Formula & Symmetry & System & Functional & Remark & Result \\
\hline
OH-terminated α-cristobalite SiO2(101) with 4.9 OH nm⁻² as single silanols & - & reaction O-Si(OEt)3* + H → O-Si(OEt)2(OCHMe)* + H2 (hydrogen abstraction by a radical; following O-H* + Si(OEt)4 → O-Si(OEt)3* + EtOH; the grafted Si is bonded to one O of the surface), 1.63 nm² cell & r2SCAN+rVV10 & not checked against measurements & reaction energy (from the separated reactants to the separated products) -0.37 eV; reaction energy (from the separated reactants to the adsorbed products, before desorption) -0.41 eV; desorption energy of the gaseous product 0.04 eV \\
bare ruthenium(0001) & - & reaction Ru(C6H6)(chd) → Ru(chd)* + C6H6* (Ru(C6H6)(chd) = (benzene)(1,3-cyclohexadiene)ruthenium) at a full inhibitor layer of acetylacetone (enol) (bound by Hacac → C5H7O2* + ½ H2; 2.5 per nm²), 1.57 nm² cell, gas at 10 Pa & transition-state theory on optB88-vdW//r2SCAN+rVV10 & not checked against measurements; an upper limit; from a constrained structure, not a true saddle; the inhibitors move aside, over an unknown barrier; the true top may be higher; with estimated vibrations & log10 of the rate constant of the reaction from the adsorbed state in s⁻¹ (250 °C) -10.5 \\
monoclinic indium gallium zinc oxide & #10 & N at the O position, Ga and Zn ordered in rows, charge +4, C1 symmetry, local vibrational mode: the 2nd highest of 3 found about its light atoms, an asymmetric O-N-O stretch & DFT-r2SCAN & its lab check passed, but had no case like this; further local modes may be missing & isotope shift of the harmonic wavenumber (¹⁵N in place of ¹⁴N at the defect's N) -19.4 cm-1 \\
t-HfO2 (P42/nmc) & - & clamped to the polar phase's (001) plane at +1% biaxial strain, in its own lowest orientation & r2SCAN+rVV10 & - & density 10.389 g/cm³; effective polar phonon frequency 100 cm-1 \\